Compound; Symmetry; System; Functional; Remark; Result
zircon-type LuVO4; I41/amd; Yb substituting for Lu, 1 in 6; r2SCAN; doubtful; "net spin magnetization integrated over the cell 1 μ_B; largest local spin magnetic moment μ_spin 0.936 μ_B"
GaSi3C3N; Pm, monoclinic; neutral Ga vacancy (V_Ga), 32-site supercell; PBE0-1/3; -; "calculated gap between the highest occupied and lowest unoccupied levels 1.317 eV; net spin magnetization integrated over the cell 3 μ_B; largest local spin magnetic moment μ_spin 0.506 μ_B"
AuAg(001) slab; Imma, orthorhombic; 10.1 Å thick film; MACE-MPA-0 (machine-learned potential); -; surface energy per unit area 0.83 J m⁻²
Cd5S2Te3(100) slab; Imm2, orthorhombic; 8.8 Å thick film; GAM; -; calculated direct gap Eg,dir 1.618 eV
CaTl2Br4; C2/m, monoclinic; -; r2SCAN; -; average volume per atom 34.7 Å^3/atom
Sc2PtPdGa4; -; film with its surfaces parallel to the (010) planes, ≈8-Å-thick layer, indices in the ordered crystal's lattice basis; r2SCAN; -; DOS within ~0.2 eV of EF 0.471 states/eV per atom
Hf2TiV2N5; R3m, rhombohedral; H at the N position (H_N) (site 1 of 5), site fraction 1/20; r2SCAN; -; "DOS within ~0.4 eV of EF 0.520 states/eV per atom; DOS spin polarization near EF 45.16 %; largest local spin magnetic moment μ_spin 1.755 μ_B"
NbFeNi2; I4/mmm; (100) surface, 9.0 Å film; PBEsol; -; net magnetic moment μ 0.40 μB per atom